Computed values

Q: What does LDA give for the SiO₂(0.7 nm)/HfO₂(2.1 nm)/TiN structure having 1 Al and 2 Zr in its capping plane, 3 atom(s) missing from its oxygen plane and 4 missing from its contact plane?
A: The threshold voltage is 0.387 V, the log10 of the gate leakage is -5.72 A/cm², the channel charge is 4.34 10¹²/cm², the effective work function is 4.60 eV and the work of separation is 10.1 J/m².

Task: estimate the PBE result for the TiC/2.9 nm HfO₂/0.4 nm SiO₂ gate stack with 3 N in the O layer and 4 Ga in the contact atomic layer.
Answer: threshold voltage 0.656 V, log10 of the gate leakage -9.62 A/cm², channel charge 0.785 10¹²/cm², effective work function 4.86 eV and work of separation 4.61 J/m²

Task: estimate the r2SCAN result for MoC-gated 1.8 nm HfO₂ on 0.4 nm SiO₂ IL (Al ×2 in cap plane, N ×2 in O plane).
Answer: threshold voltage 0.195 V, channel charge 10.5 10¹²/cm² and effective work function 4.39 eV

Task: estimate the LDA result for the ZrN/HfO₂/SiO₂ structure (t_HfO₂ = 2.3 nm, t_SiO₂ = 0.7 nm) whose cap, oxygen, contact and second planes respectively contain 2 Al, 3 vacant site(s), 4 vacant site(s) and 2 O.
Answer: threshold voltage 0.315 V, log10 of the gate leakage -6.27 A/cm², effective work function 4.53 eV and work of separation 6.89 J/m²